## AcLaTl2Te3Se in #12, ordered, space group Cm, 42% unlike pairs
PET-OMat-S (machine-learned potential) results
formation energy: -1.23 eV/atom

## TlGeS3 in #162
r2SCAN+rVV10 results
formation energy: -0.32 eV/atom

## NbMnAs in #189
SevenNet-0 (machine-learned potential) results
remark: not the ground state
formation energy: -0.42 eV/atom

## Y2O in #164
BLYP results
formation energy: -1.93 eV/atom

## K2ScTlI6 in #146
PET-MAD-S 1.6+D3(BJ) (machine-learned potential) results
formation energy: -1.61 eV/atom

## ordered Li0.5Na0.5BiSe2 in #10
PET-MAD-S 1.6 (machine-learned potential) results
formation energy: -0.83 eV/atom

## CaPtGe2 in #166
vdW-DF3-opt1 results
formation energy: -0.71 eV/atom

## Rh2CoIn in I4/mmm
vdW-DF2 results
formation energy: 0.00 eV/atom